{"compound": "(100) MgAgCu2 surface", "space_group": "No. 139", "system": "5.8 Å thick", "method": "r²SCAN+SOC", "N(E) within ~0.2 eV of EF [states/eV per atom]": 0.338}